Computed values

DFT-r2SCAN gives YNiCu2Ga (Imm2) a density of states at the Fermi level of 0.55 per eV per atom.
DFT-r2SCAN gives La5Co2Ag2 (Cmce) a density of states at the Fermi level of 0.80 per eV per atom.
DFT-r2SCAN gives hexagonal HoPtIn (P-62m) a density of states at the Fermi level of 0.78 per eV per atom.
DFT-r2SCAN predicts that orthorhombic Y<sub>2</sub>Ga<sub>3</sub>Al<sub>3</sub> (Pmmm) has a density of states at the Fermi level of 0.37 per eV per atom.
DFT-r2SCAN gives YNi2RuB (P4/mmm) a density of states at the Fermi level of 0.16 per eV per atom.
DFT-r2SCAN predicts that monoclinic La<sub>3</sub>Sc<sub>2</sub>S<sub>7</sub> (Cm) has a density of states at the Fermi level of 0.14 per eV per atom.
DFT-r2SCAN gives tetragonal Ca<sub>3</sub>YMg<sub>4</sub> (P4/mmm) a density of states at the Fermi level of 0.73 per eV per atom.
DFT-r2SCAN gives cubic TiCoIrZn (F-43m) a density of states at the Fermi level of 0.27 per eV per atom.
DFT-r2SCAN predicts that tetragonal La<sub>2</sub>Ni<sub>4</sub>GeP<sub>3</sub> (P4mm) has a density of states at the Fermi level of 0.46 per eV per atom.
DFT-r2SCAN predicts that tetragonal Sc<sub>3</sub>Ir<sub>5</sub>Si<sub>2</sub> (P4/mbm) has a density of states at the Fermi level of 0.24 per eV per atom.
DFT-r2SCAN predicts that monoclinic Ag<sub>4</sub>Au<sub>3</sub>Ga<sub>2</sub> (C2/m) has a density of states at the Fermi level of 0.25 per eV per atom.
DFT-r2SCAN predicts that Zr2PdZn (I4/mmm) has a density of states at the Fermi level of 1.02 per eV per atom.
DFT-r2SCAN predicts that monoclinic Ca<sub>3</sub>Zn<sub>4</sub>Al<sub>2</sub> (C2/m) has a density of states at the Fermi level of 0.43 per eV per atom.
DFT-r2SCAN predicts that orthorhombic Sr<sub>3</sub>Pt<sub>2</sub>Ge<sub>2</sub> (Immm) has a density of states at the Fermi level of 0.66 per eV per atom.
DFT-r2SCAN predicts that rhombohedral Co<sub>3</sub>In<sub>2</sub>S<sub>2</sub> (R-3m) has a density of states at the Fermi level of 0.068 per eV per atom.
DFT-r2SCAN gives hexagonal Y<sub>2</sub>CuGa<sub>2</sub>Ge (P-6m2) a density of states at the Fermi level of 0.49 per eV per atom.